Simulation summary

amorphous In-Ga-Zn oxide (In:Ga:Zn = 2:3:1), O atom (neighbours Ga at 1.81 Å (which has 4 O), Ga at 1.86 Å (4 O); 3.0 Å from the defect) at interstitial H (charge -1; as H on metal; nearest metals In at 1.8 Å, Zn at 1.9 Å, Ga at 2.3 Å, In at 2.6 Å and In at 3.5 Å) / HSE06 on r2SCAN geometries (remark: such values missed their lab check; a learned potential made the glass; usually not the lowest form at this charge; includes a lasting rearrangement of the glass) / quadrupole coupling C_Q of ¹⁷O: -4.41 MHz / field-gradient asymmetry η: 0.83
amorphous Ga-Zn mixed oxide with a molar Ga-to-Zn ratio of 1:1, O atom (neighbours Ga at 1.91 Å (which has 4 O), Zn at 2.01 Å (5 O), Zn at 2.03 Å (4 O), Zn at 2.09 Å (4 O); 3.14 Å from the defect) at an O vacancy holding two H (charge 0; as two H on metals; the missing O was bonded to 2 Ga and 1 Zn; nearest metals Ga at 1.7 Å, Ga at 2.9 Å, Ga at 3.1 Å, Zn at 3.6 Å and Ga at 3.7 Å) / LAK on r2SCAN geometries (remark: such values missed their lab check; a learned potential made the glass; includes a lasting rearrangement of the glass) / quadrupole coupling C_Q of ¹⁷O: 2.40 MHz / field-gradient asymmetry η: 0.84
amorphous In-Zn mixed oxide with a molar In-to-Zn ratio of 1:3, O atom (bonded to 2 In and 2 Zn at 1.96 to 2.20 Å), pristine structure from quench run 5 / r2SCAN with semicore states (remark: such values missed their lab check; a learned potential made the glass; the sign means little, as η is near 1) / quadrupole coupling C_Q of ¹⁷O: 2.37 MHz
amorphous In-Zn oxide (In:Zn = 5:1), O atom (bonded to 3 In and 1 Zn; 2.91 Å from the defect) at an O vacancy holding one H (charge -1; as H on metal; the missing O was bonded to 3 In; nearest metals In at 1.7 Å, In at 2.0 Å, In at 2.3 Å, In at 2.9 Å and Zn at 3.4 Å) / LAK on r2SCAN geometries (remark: such values missed their lab check; a learned potential made the glass; the structure isn't a minimum in HSE06; it may ionize in a larger cell; metals trap two of the electrons, and in HSE06 such forms are almost never as stable as charge +1) / quadrupole coupling C_Q of ¹⁷O: 2.72 MHz
amorphous Ga-Zn mixed oxide with a molar Ga-to-Zn ratio of 5:1, O atom (bonded to 3 Ga; 3.30 Å from the defect) at interstitial H (charge +1; as a hydroxyl; nearest metals Ga at 2.3 Å, Ga at 2.4 Å, Ga at 2.6 Å, Zn at 2.6 Å and Ga at 3.1 Å) / HSE06 on r2SCAN geometries (remark: such values missed their lab check; a learned potential made the glass) / quadrupole coupling C_Q of ¹⁷O: 5.84 MHz
amorphous In-Ga mixed oxide with a molar In-to-Ga ratio of 3:1, O atom (bonded to 4 In; to 3 In and 1 Ga without the defect; 3.62 Å from the defect) at an O vacancy holding one H (charge +1; as H on metal; the missing O was bonded to 3 In; nearest metals In at 2.2 Å, In at 2.5 Å, In at 2.6 Å, In at 2.8 Å and Ga at 3.0 Å) / LAK on r2SCAN geometries (remark: such values missed their lab check; a learned potential made the glass) / quadrupole coupling C_Q of ¹⁷O: -2.09 MHz
amorphous InGaZnO_x (In/Ga/Zn molar ratio 1/3/2), O atom (bonded to 2 Ga and 2 Zn; 2.78 Å from the defect) at an O vacancy (charge 0; the missing O was bonded to 1 In and 2 Ga; nearest metals Ga at 1.8 Å, In at 1.8 Å, Ga at 2.8 Å, Ga at 3.3 Å and Zn at 3.3 Å) / LAK on r2SCAN geometries (remark: such values missed their lab check; a learned potential made the glass) / quadrupole coupling C_Q of ¹⁷O: 2.67 MHz
amorphous In-Ga-Zn oxide (In:Ga:Zn = 1:4:1), O atom (bonded to 3 Ga; 2.90 Å from the defect) at an O vacancy (charge 0; the missing O was bonded to 3 Ga; nearest metals Ga at 1.5 Å, Ga at 1.7 Å, Ga at 2.5 Å, Ga at 3.3 Å and Ga at 3.5 Å) / HSE06 on r2SCAN geometries (remark: such values missed their lab check; a learned potential made the glass) / quadrupole coupling C_Q of ¹⁷O: 4.54 MHz
amorphous Ga-Zn mixed oxide with a molar Ga-to-Zn ratio of 1:5, O atom (bonded to 4 Zn; to 5 Zn without the defect; 2.85 Å from the defect) at an O vacancy with one H 2.6 Å away (charge -1; as H on metal; the missing O was bonded to 1 Ga and 2 Zn; the metals nearest to the vacant site are Zn at 1.4 Å, Zn at 1.5 Å, Zn at 1.8 Å, Ga at 2.5 Å and Zn at 2.9 Å) / LAK on r2SCAN geometries (remark: such values missed their lab check; a learned potential made the glass; it may ionize in a larger cell; metals trap two of the electrons, and in HSE06 such forms are almost never as stable as charge +1; the sign means little, as η is near 1) / quadrupole coupling C_Q of ¹⁷O: -2.10 MHz
amorphous InGaZnO_x (In/Ga/Zn molar ratio 1/2/1), O atom (bonded to 1 In, 1 Ga and 2 Zn; to 1 In, 1 Ga and 1 Zn without the defect; 2.88 Å from the defect) at an O vacancy with one H 3.3 Å away (charge -1; as H on metal; the missing O was bonded to 2 Ga and 1 Zn; the metals nearest to the vacant site are In at 1.5 Å, Ga at 1.8 Å, Zn at 2.1 Å, In at 3.2 Å and Ga at 3.3 Å) / r²SCAN (remark: such values missed their lab check; a learned potential made the glass; metals trap two of the electrons, and in HSE06 such forms are almost never as stable as charge +1) / quadrupole coupling C_Q of ¹⁷O: -2.49 MHz / field-gradient asymmetry η: 0.75
amorphous In-Ga-Zn oxide (In:Ga:Zn = 10:1:1), O atom (bonded to 3 In; 3.41 Å from the defect) at an O vacancy with one H 2.1 Å away (charge -1; as H on metal; the missing O was bonded to 3 In and 1 Zn; the metals nearest to the vacant site are In at 1.6 Å, In at 1.8 Å, Zn at 2.4 Å, In at 2.8 Å and In at 3.5 Å) / HSE06 on r2SCAN geometries (remark: such values missed their lab check; a learned potential made the glass; it may ionize in a larger cell; metals trap two of the electrons, and in HSE06 such forms are almost never as stable as charge +1; the sign means little, as η is near 1) / quadrupole coupling C_Q of ¹⁷O: 6.17 MHz
amorphous InGaZnO_x (In/Ga/Zn molar ratio 3/2/1), O atom (bonded to 3 In and 1 Zn at 1.99 to 2.20 Å), pristine structure from quench run 5 / r2SCAN with semicore states (remark: such values missed their lab check; a learned potential made the glass) / quadrupole coupling C_Q of ¹⁷O: -1.79 MHz